Simulation summary

Li6TeO6 (R-3), +2.4% biaxial strain in the (0001) plane / GLLB-SC / calculated band-gap energy: 5.74 eV